Crystal & Symmetry & Functional & Field gradient Vzz (Tl) [×10²¹ V/m²] & Field gradient's asymmetry (Tl) \\
\hline
Tl₂U₂S₅ & No. 64 & r2SCAN+rVV10 & -8.73 & 0.58 \\